Calculated properties

Calculations on an O atom (bonded to 1 In, 1 Ga and 1 Zn; 2.80 Å from the defect) at an O vacancy (charge +2; the missing O was bonded to 1 In and 3 Zn; nearest metals Zn at 2.2 Å, In at 2.2 Å, Zn at 2.4 Å, Zn at 2.5 Å and Zn at 3.3 Å) in non-crystalline InGaZnO₄ with r²SCAN (remark: such values missed their lab check; a learned potential made the glass) yield a ¹⁷O C_Q of 5.95 MHz and an electric field gradient asymmetry parameter of 0.64.